Calculated properties

formula, system, functional, remark, result
"m-ZrO2 (011) slab in vacuum (P21/c, 8 cation layers)", bare, one-shot HSE06 on r²SCAN+rVV10 orbitals and geometries, not checked against measurements; the k-mesh can miss a band edge, ionisation energy (mean of both faces) 7.06 eV; electron affinity (mean of both faces) 1.68 eV; theoretical band gap (counting any surface states) 5.38 eV
"m-HfO2 (010) slab in vacuum (P21/c, 6 cation layers)", with 2 × (O added as a peroxide) on each face per 26 Å² cell, one-shot HSE06 on r²SCAN+rVV10 orbitals and geometries, this method missed its lab check; the k-mesh can miss a band edge, "ionisation energy (from the bulk band edge, mean of both faces) 8.89 eV"